Co2C (Pnnm), +2.4% uniaxial strain along [100], other dimensions held | LDA | density of states within about 0.2 eV of the Fermi level 1.033 states/eV per atom
SrScPd₂Al (I4̄m2, tetragonal) | rVV10 | volume 22.4 Å³/atom